Within GGA-PBE, InAlN₂ in P6̄m2 (in the unit cell of ScAlN₂) is found to have a calculated energy band gap of 0.85 eV. As measured, Al0.5In0.5N (alloy, wurtzite, P63mc) has an optical gap of 2.56 eV (film, sputtered on sapphire, degenerate n-type 10^20-10^21 cm-3, Burstein-Moss shifted).

MgVPBr in Pmm2 was studied in GGA-PBEsol, where its calculated energy band gap equals 0.00 eV.

Within LAK, In₅PAs₄ in Cm (ε_biax = -4.5% in the (001) plane, all other strains zero) is found to have a calculated energy band gap of 1.14 eV.

Within RPBE+D3, LuGaO₃ in P3m1 (-1.2% biaxial strain parallel to (0001)) is found to have a calculated energy band gap of 0.88 eV.

Ba₂SnTiO₆ in Fm3̄m was studied in GLLB-SC, where its calculated energy band gap equals 5.12 eV.

Within DFT-LDA, In₄TeSe₂S in P3m1 (P3m1 site ordering, fraction of unlike pairs = 12%) (remark: doubtful: the gap is so narrow that the bands may be crossed or inverted) is found to have a calculated energy band gap of 0.02 eV.

WMoS₃Se in P3m1 was studied in RPBE, where its calculated energy band gap equals 0.79 eV.

TlGa₃AlAs₅ in R3m was studied in HSE, where its calculated energy band gap equals 0.28 eV.

Bi4GaAlSb6 in Pm was studied in r²SCAN, where its calculated energy band gap equals 0.00 eV.

Within r²SCAN, WIrO₄ in Pmmm is found to have a calculated energy band gap of 0.00 eV.

TaMoSe₂Te₂ in P6̄m2 was studied in SCAN, where its calculated energy band gap equals 0.00 eV.

PbSrPt₂O₆ in P6̄m2 was studied in HSE, where its calculated energy band gap equals 2.42 eV.

Rb₆BiAs in P4/mmm (at 3 GPa) was studied in GGA-PBEsol, where its calculated energy band gap equals 0.40 eV.

Within HSE, In₃AlSbP₃ in Pmm2 is found to have a calculated energy band gap of 0.99 eV.

Within PBE0@PBE, WO2Br2 in Pmma (+1% uniaxial strain along [100]) is found to have a calculated energy band gap of 2.40 eV.

HZO in P4̄m2 was studied in HSE, where its calculated energy band gap equals 5.89 eV.